Computed values

## Ge(100)(2×1) with two H atoms per dimer (one on each Ge), etch step (*Ge)2(*GeH)Ge• + HCl(g) → (*Ge)2(*GeH)GeCl + H(g) (the dangling bond taking Cl from HCl), 1.28 nm² cell
r2SCAN+rVV10 results
r(Ge–Cl) (newly formed bond, product): 2.19 Å